[LDA] MoWS3Te in No. 156, point defect As_S (site 2 of 3), 1 in 12 (remark: doubtful: it includes the strain energy of another functional's geometry): substitutional energy = 1.6 eV